{"compound": "trigonal TiHf2Se3Te3", "space_group": "P3m1, no. 156", "system": "neutral vacancy on the tellurium sublattice (V_Te) (site 3 of 3), 36-atom cell", "method": "r2SCAN+D3(BJ)", "density of electronic states g(E) within roughly 0.4 eV on either side of the Fermi level [states/eV per atom]": 0.355}